With r2SCAN+rVV10 with HSE06 band edges, we obtain for a Ga substitutional on W in 2H-WSe2 (remark: further charges may be stable) a number of unpaired electrons (q = 0) of 1.